We ran r²SCAN on Sr3NiC4 in C2/m and found that its electron occupation of the 3d subshell per nickel atom is 8.9, its band center ε_3d − E<sub>F</sub> of occupied Ni states is -2.30 eV, its electron occupation of the 2p subshell per carbon atom is 3.5 and its band center ε_2p − E<sub>F</sub> of occupied C states is -4.86 eV. When InNiZr in P-62m is calculated with r²SCAN, the electron occupation of the 5p subshell per indium atom is 2.5 and the band center ε_5p − E<sub>F</sub> of occupied In states is -2.94 eV. We ran r²SCAN on Sn<sub>2</sub>SmLi in Cmcm and found that its electron occupation of the 5d subshell per samarium atom is 2.2, its band center ε_5d − E<sub>F</sub> of occupied Sm states is -2.27 eV, its electron occupation of the 5s subshell per tin atom is 1.4, its band center ε_5s − E<sub>F</sub> of occupied Sn states is -7.93 eV, its electron occupation of the 5p subshell per tin atom is 3.0 and its band center ε_5p − E<sub>F</sub> of occupied Sn states is -2.92 eV. We ran r2SCAN+rVV10 on EuMg5Bi2Sb2 in P-3m1 and found that its electron occupation of the 5d subshell per europium atom is 1.5, its electron occupation of the 4f subshell per europium atom is 6.9, its band center ε_4f − E<sub>F</sub> of occupied Eu states is -0.24 eV, its electron occupation of the 6s subshell per bismuth atom is 1.9, its band center ε_6s − E<sub>F</sub> of occupied Bi states is -11.30 eV and its electron occupation of the 6p subshell per bismuth atom is 4.9.